First-principles data

Q: What does rev-vdW-DF2//r2SCAN+rVV10 give for the reaction O-H* + VO(OiPr)3 → O-VO(OiPr)2* + iPrOH (first ligand exchange) on hydroxylated (101) surface of α-cristobalite SiO₂, 4.9 OH nm⁻², all single silanols (1.63 nm² surface cell) (remark: r2SCAN+rVV10 missed its lab check on barriers)?
A: The activation barrier relative to the adsorbed state is 0.73 eV, the transition state energy with respect to the isolated reactants is -0.52 eV, the energy barrier of the reverse surface reaction, from adsorbed products is 0.10 eV and the maximum uphill energy along the full pathway through desorption, from any state to any later one is 0.73 eV.